First-principles data

Task: estimate the HSE06 result for Te on O's site in monoclinic ZrO2 (P21/c) (charge -1, spin 1/2, on the O site with 3 Zr at a mean 2.09 Å, about C1 symmetry, nucleus: Zr with 7 O at 2.06 to 2.26 Å, 3.22 Å from the atom with the most spin) (remark: hardly checked against measurements for such a metal; much of the isotropic part may be the PAW potential's error; the isotropic part is numerically unsure by about 3 MHz; the orbital term is left out, and may be large; the isotropic part lacks core polarization).
Answer: zirconium-91 principal hyperfine coupling (smallest in magnitude) 4.78 MHz, intermediate-magnitude principal value of the ⁹¹Zr hyperfine tensor 7.12 MHz and ⁹¹Zr hyperfine interaction tensor eigenvalue of greatest magnitude 8.20 MHz

Task: estimate the HSE06 result for Al_{Si}-V_{O} in zircon-type ZrSiO₄ (charge 0, spin 1/2, about Cs symmetry, nucleus: Zr with 7 O at 2.07 to 2.25 Å, 3.69 Å from the atom with the most spin) (remark: the isotropic part is numerically unsure by about 3 MHz; the isotropic part lacks core polarization).
Answer: zirconium-91 principal hyperfine coupling (smallest in magnitude) -26.7 MHz, intermediate-magnitude principal value of the ⁹¹Zr hyperfine tensor -32.1 MHz and ⁹¹Zr hyperfine interaction tensor eigenvalue of greatest magnitude -58.6 MHz